Simulation summary

ordered GaP0.6As0.2Sb0.2 (Cm) / PET-OMAD-S (machine-learned potential) / enthalpy of formation -0.29 eV per atom